r²SCAN-L predicts that A15 Nb3Al (Pm-3n) has a V/N of 17.4 A^3/atom.